First-principles data

Calculations on cleavage along a (111) plane doped with Ag at Cu sites in Cu [Fm$\bar{3}$m] (Ag coverage 9.04 atoms nm⁻² or 1 per 2 primitive 1×1 cells, no net cell charge, cleavage through a 2.06 Å interlayer gap) with r2SCAN+rVV10 on r2SCAN geometries (remark: the same calculation in r2SCAN missed its lab check) yield an E$_{seg}$ per Ag atom (bulk → relaxed cleavage surface, negative values weaken cohesion) of -0.48 eV and a relaxed (W$_{sep}$ − W$_{sep}$,pure)/W$_{sep}$,pure of -18.8 %.